Computed values

NiSi<sub>2</sub> [Fm-3m], substrate-free layer, 1.79 nm thick, parallel to the (100) plane, 13 atomic planes, top and bottom surfaces terminated by silicon by DFT-r2SCAN => separation of atomic planes 1 and 2 from the top after relaxation 1.504 angstrom, separation of atomic planes 2 and 3 from the top after relaxation 1.249 angstrom, separation of atomic planes 3 and 4 from the top after relaxation 1.360 angstrom
CoSi<sub>2</sub> [Fm-3m], substrate-free layer, 0.31 nm thick, parallel to the (111) plane, 3 atomic planes, both surfaces ending in Si 0.77 Å above the adjacent Co plane as cut by DFT-r2SCAN => separation of atomic planes 1 and 2 from the top after relaxation 0.598 angstrom, separation of atomic planes 2 and 3 from the top after relaxation 0.598 angstrom
Mo<sub>3</sub>Al [Pm-3n], substrate-free layer, 0.93 nm thick, parallel to the (100) plane, slab of 7 atomic layers ending in aluminum/molybdenum planes on both sides by DFT-r2SCAN => separation of atomic planes 1 and 2 from the top after relaxation 1.011 angstrom, separation of atomic planes 2 and 3 from the top after relaxation 1.380 angstrom, separation of atomic planes 3 and 4 from the top after relaxation 1.219 angstrom
RuAl [Pm-3m], substrate-free layer, 0.78 nm thick, parallel to the (111) plane, 9 atomic planes, Al termination on each side, ordered Cl adsorption on the top surface at 6.5 atoms nm⁻² by DFT-r2SCAN => separation of atomic planes 1 and 2 from the top after relaxation 0.658 angstrom, separation of atomic planes 2 and 3 from the top after relaxation 0.977 angstrom, separation of atomic planes 3 and 4 from the top after relaxation 0.835 angstrom
MoSi<sub>2</sub> [I4/mmm], substrate-free layer, 0.68 nm thick, parallel to the (110) plane, thickness: 3 atomic layers, adsorbate: H (ordered, top side only), coverage: 5.6 atoms/nm² by DFT-r2SCAN => separation of atomic planes 1 and 2 from the top after relaxation 2.263 angstrom, separation of atomic planes 2 and 3 from the top after relaxation 2.218 angstrom
Ir [Fm-3m], substrate-free layer, 1.78 nm thick, parallel to the (111) plane, thickness: 8 atomic layers, adsorbate: N (ordered, top side only), coverage: 7.8 atoms/nm² by DFT-r2SCAN (remark: the adsorbed layer is unstable against desorbing as molecules) => separation of atomic planes 1 and 2 from the top after relaxation 2.323 angstrom, separation of atomic planes 2 and 3 from the top after relaxation 2.195 angstrom, separation of atomic planes 3 and 4 from the top after relaxation 2.229 angstrom
Cu [Fm-3m], substrate-free layer, 3.1 nm thick, parallel to the (111) plane, thickness: 15 atomic layers, adsorbate: N (ordered, top side only), coverage: 9 atoms/nm² by DFT-r2SCAN (remark: the adsorbed layer is unstable against desorbing as molecules) => separation of atomic planes 1 and 2 from the top after relaxation 2.110 angstrom, separation of atomic planes 2 and 3 from the top after relaxation 2.058 angstrom, separation of atomic planes 3 and 4 from the top after relaxation 2.068 angstrom
WSi<sub>2</sub> [I4/mmm], substrate-free layer, 1.36 nm thick, parallel to the (110) plane, 6-layer slab by DFT-r2SCAN => separation of atomic planes 1 and 2 from the top after relaxation 2.250 angstrom, separation of atomic planes 2 and 3 from the top after relaxation 2.278 angstrom, separation of atomic planes 3 and 4 from the top after relaxation 2.269 angstrom